formula, space group, case, method, result
cubic Bi₂Rb, "Fd3̄m, no. 227", "In_Bi center, 1 out of 16", r²SCAN, unit-cell parameter a 9.604 angstrom; mean distance between the dopant and its 6 nearest neighbours 3.376 angstrom
(101̄0)-oriented trigonal Cu₂Pd₃Mg surface, "P3̄m1, no. 164", t_film = 3.7 Å, r²SCAN, surface energy 1.8 J/m2
(0001)-oriented rhombohedral Ni₃Nb surface, "R3̄m, no. 166", t_film = 6.4 Å, PBEsol, surface energy 2.4 J/m2
(001)-oriented orthorhombic BiF₂Cl surface, "Cmcm, no. 63", t_film = 3.6 Å, r²SCAN, surface energy 0.3 J/m2